Computed values

formula  symmetry  case  measured  theory  remark  γ_surf [J m⁻²]
4H-lead iodide(101̄1)  -  -  -  r2SCAN+rVV10  -  0.26
hexagonal La₂Cu₃As₃(101̄2)  P6₃22  -  -  DFT (r2SCAN)  -  0.80
hexagonal Ba₂Th₅Si₁₂(0001)  P6/mmm  -  -  r2SCAN+rVV10  -  0.36
orthorhombic Ba₂Pd₂Cd(001)  Immm  -  -  DFT (r2SCAN)  -  0.51
Os2AlB2  I4/mmm  (001) surface  -  DFT (PBE)  -  2.93
rhombohedral AgTi₂TaS₆(0001)  R3̄  -  -  r2SCAN+rVV10  -  0.48
hexagonal BaGaSi(101̄1)  P6̄m2  -  -  r2SCAN+rVV10  -  0.74
Si (silicon)  -  (100)-oriented surface  surface energy = 1.36 J/m² (diamond, single crystal, (100) face)  DFT (r2SCAN)  -  1.49
orthorhombic AlOI (aluminum oxyiodide)  Pca2₁  (010)-oriented surface  -  r2SCAN+D4  -  0.10
hexagonal HfZr₂(303̄1)  P6/mmm  -  -  DFT (r2SCAN)  -  2.08
cubic LiCaPtSn(111)  F4̄3m  -  -  DFT (r2SCAN)  -  0.64
PbTi2SnO6  R-3  (0001) surface  -  r2SCAN+rVV10  -  0.13
PaO2F  P-3m1  (0001) surface, another cut  -  DFT (PBE)  may be polar  1.44
tetragonal K₂PdH₄(101)  I4/mmm  -  -  r2SCAN+rVV10  -  0.22
tetragonal CsLaRu₄As₄(001)  P4/mmm  alternative slab cut  -  DFT (PBE)  -  0.43
NiCuBe6  P-6m2  (0001) surface, no spin  -  DFT (PBE)  -  1.93
trigonal Si₄BC₄P(011̄3)  P3m1  -  -  DFT (r2SCAN)  may be polar  3.04
tetragonal AcPtP(112)  I4₁md  -  -  DFT (r2SCAN)  -  0.91
inverse perovskite Ba₃PbO(110)  Pm3̄m  alternative slab cut  -  DFT (PBE)  -  0.70
orthorhombic Ra₃CoScO₆(010)  Cmcm  spin-unpolarized  -  DFT (r2SCAN)  -  0.33
monoclinic WON(011)  P2₁/c  -  -  DFT (r2SCAN)  -  0.98
rock salt yttrium monoxide(100)  -  -  -  DFT (PBE)  -  0.72
Y5Th3Ru8  Pm-3m  (110) surface  -  r2SCAN+rVV10  -  1.76
hexagonal SrBe₃O₄(0001)  P6̄2c  -  -  r2SCAN+rVV10  -  1.12